RhPt2B (Pmmn), (100) surface, 5.6 Å film
functional: DFT-PBEsol
remark: doubtful: the cells may differ in a second way, such as a distortion that only some of them made, so their differences needn't come from the stated change
E_surf: 2.1 J m⁻²

Mg8SiSn3 (Pm-3m), (111) surface, 11.5 Å film
functional: PET-OMat-S (machine-learned potential)
E_surf: 0.5 J m⁻²

Fe₄Pt₂Pd₃ (C2/m), (1 0 0) face, 8.0-Å-thick slab
functional: HSE12s
remark: doubtful: it includes the strain energy of another functional's geometry
E_surf: 1.7 J m⁻²

Y₂TeSe (P6₃/mmc), (11-20) face, 6.1-Å-thick slab
functional: DFT-PBEsol
E_surf: 1.0 J m⁻²

MgHfBi (P4/nmm), (100) surface, 6.5 Å film
functional: hybrid DFT (HSE06)
remark: doubtful: it includes the strain energy of another functional's geometry
E_surf: 1.1 J m⁻²

BaCrO₄ (Cmcm), (0 0 1) face, 4.0-Å-thick slab
functional: hybrid DFT (HSE06)
E_surf: 0.3 J m⁻²

KGeF₂Cl (P2₁/m), (0 1 0) face, 8.8-Å-thick slab
functional: SevenNet-l3i5 (machine-learned potential)
E_surf: 0.1 J m⁻²

RbHgBr₃ (C2/m), (1 1 0) face, 8.3-Å-thick slab
functional: hybrid DFT (HSE06)
E_surf: 0.1 J m⁻²